Computed values

When monoclinic YVOSe₂ (No. 12) (at a pressure of 5 GPa) is calculated with LDA, the net magnetic moment μ is 0.39 μB per atom.
We ran PBEsol on monoclinic Ca₂In₃Sn (No. 8) (remark: without LO-TO splitting) and found that its top zone-centre optical mode is 175 cm^-1.
We ran r²SCAN on α-B (No. 166) (+0.75% strain applied along the [112̄0] axis) and found that its min. optical phonon freq. at Γ (imag. as negative) is 486.6 cm^-1, its κl,avg (300 K) is 116.0 W m-1 K-1, its κL perpendicular to c at 300 K is 87.94 W m-1 K-1, its phonon thermal conductivity along the c-axis at 300 K is 172.1 W m-1 K-1 and its mean phonon thermal conductivity κph at 300 K, excluding phonon-isotope scattering is 135.2 W m-1 K-1. Experimentally, unstrained B (phase not stated) has a thermal conductivity of 28.6 W/(m K) (polycrystal, 293 K) and a thermal conductivity of 27 W/(m K) (crystalline). Experimentally, unstrained B (rhombic) has a thermal conductivity of 27.4 W/(m K) (298 K).
When hexagonal YAu (No. 194) is calculated with r²SCAN (remark: without LO-TO splitting), the top zone-centre optical mode is 145 cm^-1.
When hexagonal Mg₃Y₃RhSi₂ (No. 189) is calculated with PBEsol, the elastic stiffness constant C33 is 125.8 GPa, the elastic stiffness constant C44 is 72.01 GPa, the ν_VRH is 0.236, the longitudinal sound velocity vl (polycrystalline) is 5.768 km s⁻¹, the transverse wave speed cT in a polycrystalline solid is 3.392 km s⁻¹ and the Debye characteristic temperature from elastic data is 407.9 K.
When In2Se (C2/m) (on the lattice of In2Te) is calculated with PBEsol (remark: without LO-TO splitting), the top zone-centre optical mode is 120 cm^-1.
We ran BEEF-vdW on trigonal TiPtSSe₃ (No. 156) (remark: doubtful: it relaxed to a cell whose proportions differ from the given one's by over 8%) and found that its formation energy is -0.72 eV per atom.
We ran r²SCAN on tetragonal CaAg₂As₂ (No. 139) and found that its electronic DOS in a window of about ±0.2 eV centered on the Fermi energy is 0.370 states/eV per atom, its unscreened plasma energy averaged over polarisation directions is 3.772 eV, its ħω_p,ab is 3.418 eV, its c-axis Drude plasma frequency is 4.395 eV, its mean ρ0 × λ over crystal directions is 20.15 10⁻¹⁶ Ω m² and its product of resistivity and electron mean free path in the ab plane is 25.36 10⁻¹⁶ Ω m².
When cubic MnCo₇ (No. 225) is calculated with LDA (remark: doubtful), the atomic volume is 9.7 A^3/atom.
We ran B1WC on trigonal ZnHfN₂ (No. 156) (at a pressure of 10 GPa) and found that its calculated band-gap energy is 3.39 eV.
We ran LDA on LuSbI6 (C2) (+1% biaxial strain in the (001) plane) and found that its calculated band-gap energy is 2.34 eV.
When rhombohedral Cd₄HgS₂Se₃ (No. 160) is calculated with r²SCAN, the formation energy is -0.68 eV per atom.
We ran HSE06 on orthorhombic W₃VCN (No. 44) (-3% (010) biaxial strain) and found that its atomic volume is 11.0 A^3/atom.
We ran PBEsol on MgMnPt2 (Pmmm) (+2.25% uniaxial strain along [110], other dimensions held) and found that its electronic DOS in a window of about ±0.4 eV centered on the Fermi energy is 0.388 states/eV per atom, its ω_max(Γ) of the simulation cell is 304.4 cm^-1, its largest local magnetic moment (spin contribution) is 3.908 μB, its E_strain is 5.844 meV per atom and its uniaxial stress σ (positive in tension) is 5.352 GPa.
We ran MACE-MPA-0+D3(BJ) (machine-learned potential) on monoclinic NaTaOCl₄ (No. 5) (-2.4% (100) biaxial strain) and found that its min. optical phonon freq. at Γ (imag. as negative) is -56.34 cm^-1.
We ran LDA (VWN) on orthorhombic In (No. 63) and found that its electronic DOS in a window of about ±0.2 eV centered on the Fermi energy is 0.463 states/eV per atom.